First-principles data

- ZrGa2 (#63): DFT-PBEsol lowest optical phonon frequency at Γ (imaginary shown as negative) 74.39 cm^-1
- SrCdOSe (#186): MACE-MPA-0 (machine-learned potential) lowest optical phonon frequency at Γ (imaginary shown as negative) 37.58 cm^-1
- In2GaPSb2 (#156), with the lattice vectors of In2GaAsSb2: DFT-r2SCAN lowest optical phonon frequency at Γ (imaginary shown as negative) 27.09 cm^-1
- TaZn3 (#123): DFT-PBEsol lowest optical phonon frequency at Γ (imaginary shown as negative) 104.9 cm^-1, phonon-limited in-plane resistivity ρab at 300 K 9.135 uOhm cm, c-axis resistivity due to electron-phonon scattering at 300 K 25.80 uOhm cm, e-ph coupling constant 0.268, electronic mean free path ℓ at 300 K 14.87 nm
- HgInI (#216): vdW-DF2 lowest optical phonon frequency at Γ (imaginary shown as negative) 37.40 cm^-1
- CsRb2KF4 (#44), with the lattice vectors of CsRb2AgF4: DFT-r2SCAN lowest optical phonon frequency at Γ (imaginary shown as negative) -71.64 cm^-1, ⟨ε∞⟩ 2.134, polarization-averaged long-wavelength refractive index 1.461
- ordered Ga0.5Al0.5O (#166), uniaxial [1-100] strain of -1.2%: DFT-PBEsol lowest optical phonon frequency at Γ (imaginary shown as negative) 108.7 cm^-1
- LaYS2 (#166): SevenNet-l3i5 (machine-learned potential) lowest optical phonon frequency at Γ (imaginary shown as negative) 101.0 cm^-1
- ordered Mg0.5Hg0.5S (#160), P = 3 GPa: DFT-r2SCAN lowest optical phonon frequency at Γ (imaginary shown as negative) 39.23 cm^-1, average κL at 300 K 2.256 W/(m·K), 300 K lattice thermal conductivity (LTC) transverse to the c axis 3.014 W/(m·K), lattice thermal conductivity in the c direction at 300 K 0.740 W/(m·K), mean phonon thermal conductivity κph at 300 K, excluding phonon-isotope scattering 2.282 W/(m·K)
- Rb2Ca2SbBi (#99), uniaxial [100] strain of -3%: DFT-PBEsol lowest optical phonon frequency at Γ (imaginary shown as negative) 46.14 cm^-1
- Au2Ag3 (#166): SevenNet-l3i5 (machine-learned potential) lowest optical phonon frequency at Γ (imaginary shown as negative) 29.24 cm^-1
- BaTa2O6 (P-31m), -0.8% biaxial strain in the (0001) plane: DFT-PBEsol lowest optical phonon frequency at Γ (imaginary shown as negative) 33.56 cm^-1, average κL at 300 K 3.298 W/(m·K), 300 K lattice thermal conductivity (LTC) transverse to the c axis 3.968 W/(m·K), lattice thermal conductivity in the c direction at 300 K 1.958 W/(m·K), mean phonon thermal conductivity κph at 300 K, excluding phonon-isotope scattering 3.301 W/(m·K)
- MgSc2C (#166), with the lattice vectors of MgSc2O: MACE-MPA-0 (machine-learned potential) lowest optical phonon frequency at Γ (imaginary shown as negative) 119.7 cm^-1
- MgGa2S2Te2 (C2): DFT-r2SCAN lowest optical phonon frequency at Γ (imaginary shown as negative) 65.43 cm^-1, ⟨ε∞⟩ 6.277, polarization-averaged long-wavelength refractive index 2.505
- Ca2NiPd (Fm-3m): DFT (LDA) lowest optical phonon frequency at Γ (imaginary shown as negative) 83.88 cm^-1
- CuSc3N2S2 (#115): MACE-MPA-0 (machine-learned potential) lowest optical phonon frequency at Γ (imaginary shown as negative) 48.63 cm^-1
- Li3TaSSe3 (R3m): PET-MAD-S 1.6+D3(BJ) (machine-learned potential) lowest optical phonon frequency at Γ (imaginary shown as negative) 46.66 cm^-1
- ZnCdH2O2F2 (#6): DFT-r2SCAN lowest optical phonon frequency at Γ (imaginary shown as negative) 75.36 cm^-1, ⟨ε∞⟩ 2.884, polarization-averaged long-wavelength refractive index 1.698
- WMo2S2Se4 (#8), [010] axis strained by +2.4%, remaining dimensions unchanged: r²SCAN+D3(BJ) lowest optical phonon frequency at Γ (imaginary shown as negative) 94.38 cm^-1
- ordered CSi1.5Ge2.5 (#160): PET-OMAD-S (machine-learned potential) lowest optical phonon frequency at Γ (imaginary shown as negative) 57.88 cm^-1
- ScInS2 (#194), biaxial ε∥ = -4.5%, (0001) plane: PBEsol+D3(BJ)-ATM lowest optical phonon frequency at Γ (imaginary shown as negative) 39.69 cm^-1
- Sr2Y2LiAgSe6 (#38): DFT-PBEsol lowest optical phonon frequency at Γ (imaginary shown as negative) 38.30 cm^-1, ⟨ε∞⟩ 7.172, polarization-averaged long-wavelength refractive index 2.678
- BeMgSe2 (#115): DFT (LDA) lowest optical phonon frequency at Γ (imaginary shown as negative) 98.76 cm^-1, ⟨ε∞⟩ 5.516, polarization-averaged long-wavelength refractive index 2.349, extraordinary minus ordinary refractive index -0.012
- CaCd2Zn2Te5 (R3m), +1.5% uniaxial strain along [0001], other dimensions held: DFT-PBEsol lowest optical phonon frequency at Γ (imaginary shown as negative) 11.99 cm^-1